According to r2SCAN+U, Fe2TiO5 in Cmcm has a density of 4.34 g/cm³ and an energy above competing phases of 28 meV/atom. Experimentally, it has a density of 4.4 g/cm³ (pseudobrookite).

At the r²SCAN level, Nb₂N in Pnma shows a density of 8.18 g/cm³, a cohesive energy of 6.86 eV/atom and a states at Fermi level of 0.475 per eV per atom. Experiment gives Nb2N (hexagonal, P63/mmc) a density of 8.31 g/cm³ (theoretical density).

According to PBEsol, GaPb₂Sb in I4̄2d has a density of 7.18 g/cm³, an energy above competing phases of 257 meV/atom and a states at Fermi level of 0.16 per eV per atom.

At the r²SCAN level, ThNbC₂ in R3̄m shows a density of 9.95 g/cm³, a cohesive energy of 7.32 eV/atom and a states at Fermi level of 0.361 per eV per atom.

According to r2SCAN+rVV10, NaSn₂Se₃ in C2/m has a density of 5.46 g/cm³, an energy above competing phases of 30 meV/atom, a cohesive energy of 3.38 eV/atom and a states at Fermi level of 0.25 per eV per atom.

According to r²SCAN, VXe₁₅N₁₆H₁₆O₄₈F₃₂ in Cm has a density of 3.07 g/cm³, an energy above competing phases of 158 meV/atom and a cohesive energy of 2.80 eV/atom.

According to r2SCAN+rVV10, Eu in Cmme has a density of 6.05 g/cm³, a cohesive energy of 2.40 eV/atom and a states at Fermi level of 0.641 per eV per atom. In the lab, Eu (Im-3m) shows a cohesive energy of 1.82 eV per atom (enthalpy of atomization). In the lab, Eu (bcc, Im-3m) shows a density of 5.245 g/cm³ (298 K).

At the r²SCAN level, HfBeSi in P63/mmc shows a density of 8.53 g/cm³, an energy above competing phases of -89 meV/atom, a cohesive energy of 5.65 eV/atom and a states at Fermi level of 0.12 per eV per atom.

At the r²SCAN level, Mo₃N₂ in Immm shows a density of 9.44 g/cm³, an energy above competing phases of 68 meV/atom, a cohesive energy of 5.66 eV/atom and a states at Fermi level of 0.42 per eV per atom.

At the r²SCAN level, MnFe4Ga in P3m1 shows a density of 8.00 g/cm³, an energy above competing phases of 111 meV/atom, a cohesive energy of 4.11 eV/atom and a states at Fermi level of 0.50 per eV per atom.

At the r²SCAN level, Tl₂NpF₆ in C2/c shows a density of 8.07 g/cm³, an energy above competing phases of -11 meV/atom and a cohesive energy of 4.65 eV/atom.

At the r²SCAN level, zircon LuVO₄ shows a density of 6.29 g/cm³, an energy above competing phases of -195 meV/atom and a cohesive energy of 6.64 eV/atom. In experiments on it, the density is 6.23 g/cm³ (zircon type).

At the r2SCAN+rVV10 level, NaTl₃Se₄ in P2/c shows a density of 7.69 g/cm³, an energy above competing phases of 18 meV/atom, a cohesive energy of 2.88 eV/atom and a states at Fermi level of 0.23 per eV per atom.

According to r2SCAN+rVV10, BiCdS₂Br in C2/m has a density of 6.24 g/cm³, an energy above competing phases of -21 meV/atom and a cohesive energy of 3.03 eV/atom.

At the r²SCAN level, HfTi₇V₁₆O₅₆ in R3̄ shows a density of 2.97 g/cm³, an energy above competing phases of 0 meV/atom and a cohesive energy of 6.18 eV/atom.

At the r²SCAN level, BeCdSn₂As₄ in I4̄2m shows a density of 5.46 g/cm³, an energy above competing phases of 12 meV/atom and a cohesive energy of 3.07 eV/atom.